{"formula": "IGZO", "sg": "R3m", "case": "neutral interstitial lithium, pure-element reservoirs, 28-atom supercell", "xc": "PBE", "remark": "doubtful: it includes the strain energy of another functional's geometry", "formation energy [eV]": 0.1}
{"formula": "graphite (carbon)", "sg": "P63/mmc", "case": "neutral lattice vacancy (site 1 of 2), pure-element reservoirs, 48-atom supercell", "xc": "SCC-DFTB+LJ (tight binding)", "remark": "doubtful: it includes the strain energy of another functional's geometry", "formation energy [eV]": 8.4}
{"formula": "ordered In0.75Ga0.25P0.25As0.75", "sg": "Pm", "case": "neutral arsenic vacancy (site 2 of 3), pure-element reservoirs, 32-atom supercell", "xc": "SevenNet-0 (machine-learned potential)", "formation energy [eV]": 2.0}
{"formula": "Mg4ZnO5", "sg": "C2/m", "case": "neutral Zn-on-Mg antisite (site 2 of 2), 30-atom cell, from the pure elements", "xc": "LDA", "remark": "doubtful: it includes the strain energy of another functional's geometry", "formation energy [eV]": 2.6}
{"formula": "tetragonal rutile tin dioxide", "case": "neutral interstitial oxygen, O-rich limit, 24-atom supercell", "xc": "SevenNet-0 (machine-learned potential)", "formation energy [eV]": 2.3}
{"formula": "NbWV2O8", "sg": "Cmm2", "case": "neutral tungsten on the vanadium site (site 1 of 2), pure-element reservoirs, 24-atom supercell", "xc": "PBE", "remark": "doubtful: it includes the strain energy of another functional's geometry", "formation energy [eV]": 1.9}
{"formula": "ordered Si0.125Ge0.875", "sg": "Pmm2", "case": "neutral germanium vacancy (site 5 of 5), Si-rich limit, 32-atom supercell", "xc": "MACE-MPA-0 (machine-learned potential)", "formation energy [eV]": 2.2}
{"formula": "clausthalite (lead selenide)", "case": "neutral interstitial fluorine, Se-rich limit, 32-atom supercell", "xc": "SCAN", "remark": "doubtful: it includes the strain energy of another functional's geometry", "formation energy [eV]": -2.1}
{"formula": "ordered Cd0.5Hg0.25Zn0.25Se", "sg": "P3m1", "case": "neutral selenium vacancy (next to 1 Cd and 3 Hg), pure-element reservoirs, 32-atom supercell", "xc": "PBE", "formation energy [eV]": 1.4}
{"formula": "NbTaTi2Si4", "sg": "Pmmm", "case": "neutral Ta vacancy, 32-atom cell, from the pure elements", "xc": "r²SCAN", "formation energy [eV]": 1.9}
{"formula": "ordered Mg0.5Zn0.5SnO3", "sg": "R3", "case": "neutral tin vacancy (site 2 of 2), pure-element reservoirs, 40-atom supercell", "xc": "LDA", "remark": "doubtful: it includes the strain energy of another functional's geometry", "formation energy [eV]": 11.1}
{"formula": "ordered AlP0.5As0.5", "sg": "P-4m2", "case": "neutral aluminum vacancy, pure-element reservoirs, 32-atom supercell", "xc": "PBE", "formation energy [eV]": 4.5}
{"formula": "CoCuAl2", "sg": "P4/mmm", "case": "neutral Cu-on-Al antisite, 32-atom cell, from the pure elements", "xc": "PW91", "remark": "doubtful: it includes the strain energy of another functional's geometry", "formation energy [eV]": 0.9}
{"formula": "chlorargyrite (silver chloride)", "case": "neutral chlorine vacancy, Ag-rich limit, 32-atom supercell", "xc": "LAK", "remark": "doubtful: it includes the strain energy of another functional's geometry", "formation energy [eV]": 0.9}
{"formula": "pyrite-type platinum diantimonide", "sg": "Pa-3", "case": "neutral interstitial nitrogen, Sb-rich limit, 24-atom supercell", "xc": "rev-vdW-DF2", "remark": "doubtful: it includes the strain energy of another functional's geometry", "formation energy [eV]": 3.8}
{"formula": "thallium iodide", "sg": "I4/mmm", "case": "neutral iodine vacancy, in-plane strain: +1% biaxial, plane: (001), cell size: 32 atoms, μ_I at the I-rich limit", "xc": "LDA", "remark": "doubtful", "formation energy [eV]": 3.1}
{"formula": "HfZrO4", "sg": "C2/m", "case": "neutral Zr vacancy, 36-atom cell, from the pure elements", "xc": "PBEsol", "formation energy [eV]": 18.0}
{"formula": "PbSnO3", "sg": "R3c", "case": "neutral Sn-on-Pb antisite, 30-atom cell, from the pure elements", "xc": "PBEsol", "formation energy [eV]": 0.2}
{"formula": "In3P2As", "sg": "P3m1", "case": "neutral In-on-P antisite (site 2 of 2), 24-atom cell, from the pure elements", "xc": "PET-OMat-S (machine-learned potential)", "formation energy [eV]": 2.1}
{"formula": "Ba5Al5Pb", "sg": "P-6m2", "case": "neutral aluminum vacancy (4-fold site), pure-element reservoirs, 33-atom supercell", "xc": "MACE-MPA-0 (machine-learned potential)", "formation energy [eV]": 1.3}
{"formula": "HfSiC2", "sg": "P3m1", "case": "neutral Hf vacancy (site 3 of 3), 36-atom cell, from the pure elements", "xc": "PBE", "formation energy [eV]": 7.9}
{"formula": "Nb3CP2", "sg": "R32", "case": "neutral P vacancy, 24-atom cell, from the pure elements", "xc": "PBEsol", "formation energy [eV]": 3.2}
{"formula": "HfZrN2", "sg": "P-6m2", "case": "neutral N interstitial, 36-atom cell, from the pure elements", "xc": "PBEsol", "formation energy [eV]": 2.8}
{"formula": "ordered InGa0.5Al0.5O3", "sg": "P-6m2", "case": "neutral gallium on the indium site, pure-element reservoirs, 30-atom supercell", "xc": "PBEsol+D3(BJ)", "remark": "doubtful: it includes the strain energy of another functional's geometry", "formation energy [eV]": -0.4}